B3LYP-D4/C-PCM run on transition state no. 3 for the aqueous cleavage of the Hf-O bond in the Hf(OH)3-OHf(OH)3 cluster model of HfO2 by H2O2 (O-O bond not cleaved), 3 further explicit waters, etchant at 1 mol/L, a path on which the metal first binds the new group; at this point: H transfer finished: d(Hf–O) for the bond to the leaving group = 2.182 angstrom, magnitude of the unstable-mode frequency = 484 cm^-1
rev-vdW-DF2 run on alpha-cristobalite SiO2 (101) surface carrying 4.9 × 10¹⁴ single silanols/cm², band of the Si-O stretch of O bonded to Al and Si (mixed with the Al-O stretch of O bonded to Al and Si; one mode per cell) at the reacting site before the step Al-O-H* + Hf(NMe2)4 → Al-O-Hf(NMe2)3* + HNMe2 (earlier: AlMe3 monomer binds at O-H and loses Me as CH4, then H2O replaces the grafted group's Me with OH, releasing CH4 (twice)), simulation cell of 1.6 nm² (remark: not checked against measurements) finished: infrared band strength per cell for out-of-plane polarisation = 140 km/mol
r2SCAN+rVV10 run on HfO2 (monoclinic, P21/c) with an overall Y cation-site occupancy of 12.5%, a compensating O-site vacancy fraction of 3.12% and dopants filling in sequence consecutive cation planes parallel to the polar phase's ac plane, no external stress, supercell composition Hf28Y4O62 (remark: not checked against measurements) finished: computed band gap Eg (counting any defect levels) = 3.99 eV
LAK on r2SCAN geometries run on amorphous In-Zn oxide (In:Zn = 1:3), O atom (bonded to 2 In and 1 Zn; to 3 In and 1 Zn without the defect; 2.62 Å from the defect) at an O vacancy holding one H (charge -1; as H on metal; the missing O was bonded to 3 In and 1 Zn; nearest metals Zn at 1.8 Å, In at 1.9 Å, Zn at 2.0 Å, In at 2.8 Å and In at 3.7 Å) (remark: such values missed their lab check; a learned potential made the glass; it may ionize in a larger cell; metals trap two of the electrons, and in HSE06 such forms are almost never as stable as charge +1; includes a lasting rearrangement of the glass) finished: C_Q(¹⁷O) = 3.52 MHz
HSE06-D3//r2SCAN+rVV10 run on SnCl4(ads) on bare monoclinic-phase HfO2(-111), non-dissociative adsorption, θ = 0.76 nm⁻² (remark: not checked against measurements) finished: E_slab+ads − E_slab − E_ads,free = -2.97 eV
DD-RSH-CAM run on cubic TiSrO3 [Pm-3m], substitutional Ga on the Ti site (remark: this method missed its lab check) finished: E(+1/-1) - E_VBM = 1.13 eV, E_CBM - E(+1/-1) = 3.14 eV
DD-RSH-CAM run on tetragonal ordered Ga0.5Al0.5Sb [P-4m2], substitutional O on the Sb site, atomically ordered alloy (remark: this method missed its lab check) finished: highest thermodynamically stable charge state = 1 e, minimum stable charge q_min = -1 e
DD-RSH-CAM run on YAG (Al5Y3O12) [Ia-3d], substitutional Fe on the Al site, 24d site, 4-fold O coordination, mean distance 1.77 Å (remark: less sure for a partly filled d or f shell; the carriers may be the host's own; a charge may not be stable; the host's gap may be too wide; this method missed its lab check) finished: E(+3/+1) - E_VBM = 1.06 eV, E_CBM - E(+3/+1) = 7.02 eV
PBEsol on HSE06 geometries run on 4H-SiC, substitutional Ti on the Si site next to substitutional Be on the Si site, 4H polytype, charge -1, spin 1/2, on the hexagonal site of Si and the quasi-cubic site of Si, about C1 symmetry, nucleus: Si with 4 C at 1.86 to 1.90 Å, 1.86 Å from the atom with the most spin, the highest in isotropic coupling's size of 3 such finished: spin density integrated over the atom's Voronoi cell = 0.009 electrons
DFT-r2SCAN run on zincblende InP [F-43m], In monovacancy next to substitutional Sc on the In site, lowest-energy structure on the migration pathway (remark: a rival form or path lies close; this method missed its lab check) finished: lowest eigenvalue of the elastic dipole tensor in charge state -3, with the Fermi level at the VBM (positive for lattice expansion) = -8.6 eV, second-largest principal value of the elastic dipole tensor Pij at q = -3 with the Fermi level at the valence band edge (positive sign for expansion) = -7.4 eV, highest principal component of the elastic dipole tensor, P_max (charge state -3, Fermi level at the valence band maximum, positive for expansion of the host) = -7.3 eV
r2SCAN+rVV10//rev-vdW-DF2 run on SiH3SiHSiH3 adsorbed on Ru/Si-terminated CsCl-type RuSi(110) precovered with 6.2 CO per nm², A = 0.97 nm² (remark: the same calculation in rev-vdW-DF2 missed its lab check on clean surfaces; an adsorbed state may be short-lived) finished: formation energy referenced to gas-phase SiH4 and H2 = -1.15 eV
r2SCAN molecular dynamics run on initially bare Mo(110), then modified (added N: 4.8 per nm²), recoil ejection of N from the surface, kick along the outward normal to the N atom, which has 3 N-Mo bonds to the surface and is outermost, 0.84 nm² cell at 0 K, one trajectory after a recoil of 7.613 eV finished: force on N at 5.48 fs (positive back toward the surface) = 5.97 eV/Å, force on N at 12.61 fs (positive back toward the surface) = 5.98 eV/Å, force on N at 23.8 fs (positive back toward the surface) = 1.56 eV/Å, force on N at 39.74 fs (positive back toward the surface) = 0.64 eV/Å, force on N at 59.39 fs (positive back toward the surface) = 0.28 eV/Å
HSE06 ΔSCF on r2SCAN geometries run on amorphous oxide of In and Ga in the atomic ratio 2:1, O atom (neighbours Ga at 1.86 Å (which has 4 O), Ga at 1.89 Å (6 O), In at 2.17 Å (6 O)), sample 8, generated by quenching, no defect introduced (remark: not checked against measurements; a learned potential made the glass) finished: oxygen 1s core-level binding energy minus its mean value in the film without defects = 0.24 eV
DD-PBE0 on HSE06 geometries run on monoclinic ZnGaInO4 [P2/m], substitutional Ir on the Ga site, Ga and Zn ordered in rows, charge 0, spin 1, about Cs symmetry, nucleus: In with 6 O at 2.16 to 2.25 Å, 3.72 Å from the atom with the most spin finished: indium-115 quadrupole coupling constant eQV_zz/h = 207 MHz, spin density integrated over the atom's Voronoi cell = 0.000 electrons
HISS run on defect complex V_O + 2 H near the heterointerface of a monoclinic HfO2(001) film on amorphous SiO2, m-HfO2 side of interface 1, defect-interface separation 0.2 Å (remark: one site in one model; a metastable level in HSE06; the passivant doesn't stay bonded at the defect; a nearby site is lower; a lower state of another sort isn't counted; includes a wider rearrangement of the stack; the same calculation in HSE06 missed its lab check) finished: ε(+3/+2) − E_VBM (monoclinic HfO2) = 1.41 eV
ωB97X-D3(BJ) run on gaseous Y(NMe2)3⁺, doublet, cation of: tris(dimethylamido)yttrium finished: min. Y-N distance (centre to ligand) = 2.080 angstrom, longest center-to-ligand Y–N distance = 2.400 angstrom, smallest angle between two Y–N bonds at the same Y atom = 99 deg, widest N–Y–N angle = 116 deg
DFT-PBEsol run on polar orthorhombic (Pca21) Hf0.5Zr0.5O2, (101) film at -1% biaxial strain, one quasi-random Hf16Zr16O64 cell, uniform polarization reversal through the tetragonal structure (remark: not checked against measurements) finished: ferroelectric switching energy barrier = 63.2 meV per formula unit, ferroelectric polarization Ps along c, half of the total reversal 2P_s = 56.7 μC cm⁻²
DFT-HSE06 run on ordered Hf0.5Zr0.5O2 [Pc], H interstitial next to substitutional La on the Hf site, polar orthorhombic phase, Hf and Zr in alternate (001) planes, charge -1, spin 1/2, about C1 symmetry, nucleus: H with 1 O at 1.02 Å, 1 Hf at 2.42 Å and 1 La at 2.46 Å, part of the defect, 2.63 Å from the atom with the most spin (remark: this charge is never the stable one) finished: ¹H isotropic hyperfine coupling constant = 22.8 MHz, ¹H dipolar hyperfine coupling T (A∥ = a_iso + 2T) = 19.4 MHz, spin density integrated over the atom's Voronoi cell = 0.240 electrons, integrated s spin density inside the atomic PAW sphere = 0.007 electrons, Np↑ − Np↓ in the atom's PAW sphere = 0.014 electrons
ωB97M-V/SMD//B3LYP-D4 run on Ge-Ge bond cleavage by F⁻ in the germanium cluster model Ge(GeH3)(OH)2-GeH3 in water, 6 additional explicit H₂O, etchant at 1 mol L⁻¹, associative reaction path (remark: this method missed its lab check) finished: G_rel of the product complex (25 °C, reference: infinitely separated reactants) = 33.9 kJ mol⁻¹
rev-vdW-DF2 run on atomic O on the TiN(100) surface, O adlayer at 9.8 at./nm² (7 at./cell), energetically preferred site of the most weakly held atom, rest of the layer still on the surface (remark: metastable, as a structure with a displaced host atom lies over 1 eV lower) finished: maximum host displacement Δr_max due to all O atoms in the cell = 0.78 angstrom, lattice distortion energy of the host per cell, induced by all O atoms together = 13.00 eV
DFT-r2SCAN run on a-InGaZnO (In:Ga:Zn = 5:1:6), O atom (bonded to 3 In and 1 Zn; 2.86 Å from the defect) at an O vacancy with one H 2.7 Å away (charge -1; as H on metal; the missing O was bonded to 1 In and 3 Zn; the metals nearest to the vacant site are Zn at 1.6 Å, Zn at 1.8 Å, In at 2.0 Å, Zn at 2.2 Å and Zn at 3.1 Å) (remark: such values missed their lab check; a learned potential made the glass; it may ionize in a larger cell; metals trap two of the electrons, and in HSE06 such forms are almost never as stable as charge +1; the sign means little, as η is near 1) finished: C_Q(¹⁷O) = 1.26 MHz, quadrupole asymmetry parameter η = 0.92
PBE0-D3(BJ)//ωB97X-D3(BJ) run on gas-phase dissociation TeMe(OtBu) → TeMe + OtBu (remark: not checked against measurements) finished: BDE at 0 K = 2.08 eV
RPBE + harmonic transition-state theory on rescaled r2SCAN geometries and vibrations run on tetragonal Al3Nb [I4/mmm], N_i diffusion, highest-D direction, (001) in-plane (remark: not checked against measurements) finished: log10 of the diffusion coefficient in m²/s at 100 °C = -21.8, log10 of the diffusion coefficient in m²/s at 400 °C = -14.6, log10 of the diffusion coefficient in m²/s at 800 °C = -11.3, apparent activation energy of the diffusion coefficient at 400 °C = 1.19 eV, log₁₀[D₀/(m² s⁻¹)] at 400 °C = -5.6
rev-vdW-DF2//r2SCAN+rVV10 run on hydroxylated (111) surface of bixbyite-type In2O3, bearing 3.4 bridging OH groups per square nanometre, reaction O-H* + InI3 → O-InI2* + HI (first ligand exchange), surface supercell of 1.78 nm² (remark: r2SCAN+rVV10 missed its lab check on barriers; a barrierless path may exist; a lower path may exist; no saddle was found) finished: activation energy with respect to the adsorbed reactant = 2.00 eV
ωB97M-V/SMD//B3LYP-D4 run on H2O2-induced oxidation in water of the Al–P linkage in an Al(OH)2(H2O)–PH2 cluster representing AlP, multistep oxidation in 1 M etchant with 3 extra explicit solvent waters (remark: this method missed its lab check; includes the metal's uptake of water; the metal may hold too few waters) finished: ΔE_elec of I3 relative to the reactant asymptote, bond intact and a new group other than water on the metal = -103.2 kJ mol⁻¹, electronic energy change from the isolated reactants to the product complex = -485.6 kJ mol⁻¹
optB86b-vdW run on a bilayer of ZrSSe (S-Zr-Se from the bottom) on PtSe2 in AbC BaC stacking, sites lettered from the bottom, anions in capitals, strained to a common lattice (remark: not checked against measurements; sensitive to the choice of valence shells) finished: E_tot − E_tot(AbC AcB stacking) = -15.65 meV per unit cell, vertical distance between the nearest atomic planes of adjacent layers = 2.994 angstrom
CCSD(T)//ωB97X-D3(BJ) run on the gas-phase dissociative ionization e⁻ + Y(NH2)(NMe2)2 → Y(NH2)(NMe2) + NMe2⁺ (rearranged) + 2 e⁻ (remark: not checked against measurements) finished: minimum energy thermochemically required for the reaction at 0 K = 9.37 eV
LAK on r2SCAN geometries run on amorphous In-Ga-Zn oxide (In:Ga:Zn = 3:2:1), O atom (bonded to 2 In, 1 Ga and 1 Zn; 3.54 Å from the defect) at an O vacancy holding two H (charge +2; as one H on metal and a hydroxyl; the missing O was bonded to 2 In and 2 Ga; nearest metals Ga at 1.7 Å, In at 2.3 Å, In at 2.4 Å, Ga at 2.6 Å and In at 3.5 Å) (remark: such values missed their lab check; a learned potential made the glass) finished: C_Q(¹⁷O) = 2.75 MHz
DFT-r2SCAN run on rhombohedral LaAlO3 [R-3c], Ca on La's site next to a vacancy of O, charge +1 finished: q_Bader(O) averaged over 2 atoms 2.2 Å from the defect center = -1.58 e, q_Bader(O) averaged over 2 atoms 2.4 Å from the defect center = -1.57 e, q_Bader(Al) averaged over 2 atoms 2.6 Å from the defect center = 2.48 e, q_Bader(O) averaged over 2 atoms 3.3 Å from the defect center = -1.57 e, O Bader charge (one atom, 3.4 Å from the defect center) = -1.56 e, q_Bader(O) averaged over 5 atoms 3.5 Å from the defect center = -1.56 e
HSE06 ΔSCF run on SiO2 on 4H-SiC(0001) and (000-1), C atom (bonded to 3 Si at 1.77 to 1.78 Å; 2.1 Å from the defect's centre; 5.9 Å into the 4H-SiC from the interface at the C face (000-1) of 4H-SiC) at a Si vacancy (charge -3; spin moment 1 μB; 3.8 Å into the 4H-SiC from the interface at the C face (000-1) of 4H-SiC) in a stack (remark: atoms' shifts narrowly missed their lab check; one small model of the interface; the mean of any spin-split line) finished: C 1s CLS vs. the mean BE inside defect-free 4H-SiC = -3.13 eV
harmonic transition-state theory on optB88-vdW//rev-vdW-DF2 run on reaction Al(C2H5)3Cl* + ZrCpCl2* → Zr(C2H5)CpCl2* + Al(C2H5)2Cl* on Al-terminated D023-ZrAl3(110) (remark: the same calculation in rev-vdW-DF2 missed its lab check on barriers; a bond is so stretched that an adsorbate may be little more than its pieces; further bonds break past the saddle) finished: log10 of the reverse rate constant in s⁻¹ at 300 °C, per site at unit coverages = 0.9
HSE06-D3//r2SCAN+rVV10 run on SiH2I2 adsorbed on bare MgO(100), coverage 0.71 per nm², intact (remark: not checked against measurements) finished: E_slab+ads − E_slab − E_ads,free = -2.00 eV